DFT results

[optB88-vdW//rev-vdW-DF2] reaction Ir(MeCp)(cod)* → Ir(cyclo[C(CH2)CHCHCHCH])(cod)* + H* on Ir(211) precovered with 7.7 CO per nm², 1.82 nm² cell, cod: 1,5-cyclooctadiene (remark: the same calculation in rev-vdW-DF2 missed its lab check on clean surfaces' barriers): transition-state energy relative to the adsorbed reactant = 0.51 eV
[LAK on r2SCAN geometries] amorphous In-Ga-Zn-O (In:Ga:Zn = 4:2:3), In atom (bonded to 5 O and 1 H; to 5 O without the defect; 2.05 Å from the defect) at an O vacancy with one H 3.5 Å away (charge -1; as H on metal; the missing O was bonded to 3 In and 1 Zn; the metals nearest to the vacant site are In at 1.9 Å, In at 2.2 Å, In at 2.2 Å, In at 2.4 Å and Zn at 2.9 Å) (remark: such values missed their lab check, which had only other elements; a learned potential made the glass; it may ionize in a larger cell; metals trap two of the electrons, and in HSE06 such forms are almost never as stable as charge +1): ¹¹⁵In quadrupole coupling C_Q (eQV_zz/h) = 265 MHz
[hybrid DFT (HSE06)] cubic indium sesquioxide, Br dopant on an O site, charge +2, spin 1/2, about C1 symmetry, nucleus: In with 6 O at 2.08 to 2.30 Å, 2.3 Å from the atom with the most spin (remark: the isotropic part lacks core polarization): A(¹¹⁵In) principal value (smallest in magnitude) = -204 MHz, indium-115 hyperfine tensor eigenvalue with the second-largest absolute value = -223 MHz, largest-magnitude principal component of the indium-115 hyperfine interaction = -223 MHz
[HSE06 on r2SCAN geometries] amorphous Ga-Zn mixed oxide with a molar Ga-to-Zn ratio of 5:1, O atom (bonded to 3 Ga; 1.75 Å from the defect) at an O vacancy with one H 3.9 Å away (charge +1; as H on metal; the missing O was bonded to 3 Ga; the metals nearest to the vacant site are Ga at 1.8 Å, Ga at 2.1 Å, Ga at 2.4 Å, Ga at 2.9 Å and Ga at 3.2 Å) (remark: such values missed their lab check; a learned potential made the glass): electric quadrupole coupling constant C_Q of the O-17 nucleus = 5.44 MHz
[r2SCAN-D4/SMD//B3LYP-D4] aqueous F⁻/NH4⁺ cleavage of the Ge–Ge bond in GeH(OH)2–GeH3, a cluster model for germanium, 1 M pre-complexed etchant, +3 explicit H2O, direct reaction, no adduct formed (remark: this method missed its lab check): ΔG of the reactant complex vs. separated reactants (25 °C) = 14.3 kJ mol⁻¹, free energy of activation for step 1 (Ge-Ge bond rupture with Ge-F bond formation) relative to the separate reactants at 25 °C = 112.8 kJ mol⁻¹, relative free energy of the post-cleavage intermediate carrying a new group on its center (25 °C, sum of isolated reactants set to zero) = 102.6 kJ mol⁻¹, G_rel of the 2nd TS (H transfer, 25 °C, reference: reactants at infinite separation) = 106.4 kJ mol⁻¹, G(product complex) − G(separated reactants) at 25 °C = 17.8 kJ mol⁻¹
[hybrid DFT (HSE06)] quartz (silicon dioxide) (P3_221, No. 154), S–H complex (S_O–H_i), ground-state configuration in each charge state (remark: not checked against measurements): ε(+1/-1) − E_VBM at ΔV/V = -1.5% (hydrostatic) = 4.997 eV, ε(+1/-1) − E_VBM at ΔV/V = +1.5% (hydrostatic) = 4.943 eV, (+1/-1) charge transition level above the VBM at -2% biaxial strain in the (001) plane = 5.044 eV, (+1/-1) charge transition level above the VBM at +2% biaxial strain in the (001) plane = 4.895 eV, Fermi level above EV at which the stable charge state changes between +1 and -1, for the lowest-energy defect orientation at -1% strain under uniaxial stress along [100] = 4.983 eV, Fermi level above EV at which the stable charge state changes between +1 and -1, for the lowest-energy defect orientation at +1% strain under uniaxial stress along [100] = 4.944 eV
[RPBE on r2SCAN geometries] cubic rhodium aluminide (Pm-3m, No. 221), solute Ga atoms, element-rich limits at μi = μi(pure element) or where a vacancy formation energy reaches zero, other compounds neglected (remark: the same calculation in r2SCAN missed its lab check; this route is in doubt): activation energy for Rh-vacancy-mediated diffusion at equilibrium under Rh-rich conditions, referenced to the most stable site = 8.42 eV, activation energy for Rh-vacancy-mediated diffusion at equilibrium under Al-rich conditions, referenced to the most stable site = 3.66 eV
[r2SCAN+rVV10] CrF3(01-12), fivefold site, vacancy left by removing a top Cr atom (originally bonded to 5 F) and 3 F, in-plane supercell area: 1.27 nm2 (remark: not checked against measurements; includes a rearrangement of the surface): change in energy once the other metal atoms can change sites = -1.49 eV
[DFT (r2SCAN)] an extra Ti atom in amorphous Ir45Ta55, relaxed from the largest voids, mean over sites (remark: a learned potential made the glass): net Bader charge on Ti in the relaxed resting position = 1.20 e, Bader volume of Ti at its equilibrium site = 10.0 Å3, m_Ti at the local minimum = 0 μB, distance from Ti to its nearest neighbor at rest = 2.45 Å
[rev-vdW-DF2] bare (0001)-oriented titanium surface, ordered monolayer of the phosphonic acid C18H39O3P (R-PO(OH)2 → RPO3H* + ½ H2, R = octadecyl), 4.49 × 10¹⁴ molecules/cm², 1 per cell (remark: this kind of calculation missed its lab check; r2SCAN+rVV10's magnetism here may be an artefact; such tilts were far too large; without spin, though the layer may be magnetic): tail tilt angle θ from the surface normal = 40 degrees
[hybrid DFT (HSE06)] a C vacancy with added 3 H near the interface of nitrided SiO2 on the polar faces of 4H-SiC, 3.8 Å into the 4H-SiC from interface 1, the Si face, (0001), of 4H-SiC against nitrided SiO2 (remark: one site in one model; a metastable level; this method missed its lab check): +3/+2 CTL referenced to the 4H-SiC VBM = 1.11 eV
[LAK on r2SCAN geometries] amorphous In-Ga-Zn-O (In:Ga:Zn = 1:3:2), Ga atom (neighbours O at 1.84, 1.85, 1.86 and 1.92 Å; nearest metal Zn at 2.82 Å; 4.86 Å from the defect) at an O vacancy with one H 3.6 Å away (charge 0; as H on metal; the missing O was bonded to 1 Ga and 3 Zn; the metals nearest to the vacant site are Zn at 1.4 Å, Ga at 1.8 Å, Ga at 3.2 Å, Zn at 3.4 Å and Ga at 3.6 Å) (remark: a learned potential made the glass; this form is never the stable one in HSE06): s-projected atomic spin population (PAW sphere) = 0.004 electrons, p-electron spin moment of the atom within its PAW sphere = 0.004 electrons, local d spin magnetization in the PAW sphere = 0.001 electrons
[DFT (r2SCAN)] 4H-silicon carbide, Mg–F complex (Mg_Si–F_i), 4H polytype, charge -1, on the Si site with 4 C at 1.88 to 1.89 Å, atom: C with 1 F at 1.44 Å and 3 Si at 1.87 to 1.88 Å, 1.4 Å from the defect: QTAIM atomic charge of C in the ground state = -1.50 e, Δq_Bader(C) relative to the pristine bulk = 1.23 e
[rev-vdW-DF2] unpassivated (10-10) face of wurtzite ZnO, ordered monolayer of the carboxylic acid C12H22O2 (R-COOH → RCOO* + H*, R = undec-10-enyl, H* on a surface anion), 4.47 × 10¹⁴ molecules/cm², 3 per cell (remark: this kind of calculation missed its lab check; such changes were mostly too negative): coating-induced vacuum level shift without band bending = -0.34 eV
[DFT (r2SCAN)] rhombohedral LaAlO3 (R-3c), interstitial Ta (remark: this charge state isn't settled): Bader charge on Ta for defect charge state q = +2 = 1.74 e, Bader charge on Ta for defect charge state q = +1 = 1.44 e, Bader charge on Ta for defect charge state q = 0 = 1.18 e, Bader charge on Ta for defect charge state q = -1 = 0.99 e
[DFT (r2SCAN)] calcium and silicon co-doped GaN, hexagonal BN-like polymorph with planarity enforced, 16.7% and 16.7% of cation sites respectively, εxx = εyy = -2% referred to the wurtzite phase's (0001) plane, one SQS realization, Ga32Ca8Si8N48 (remark: not checked against measurements): cell parameter a = 3.176 Å, cell parameter c = 5.826 Å